FePt<sub>2</sub>Ni (space group I-4m2, #119), (100) facet, 3.7 Å thick | HISS (remark: doubtful: it includes the strain energy of another functional's geometry) | surface energy 1.81 J/m²
CoZnSnO4 (space group Imma), neutral Zn vacancy, 28-atom cell | DFT (PBEsol) | density of states within about 0.4 eV of the Fermi level 0.239 states/eV per atom | spin polarisation near the Fermi level -70.84 % | net spin moment of the cell 6.016 μB | largest spin moment on one atom 2.495 μB
LaRhSb2 (space group P4/nmm), (101) surface, 12.0 Å film | MS-B86bl | theoretical band gap 0.00 eV
LiNb<sub>4</sub>O<sub>6</sub> (space group Pmmm, #47) | r²SCAN+SOC | density of states within about 0.4 eV of the Fermi level 0.246 states/eV per atom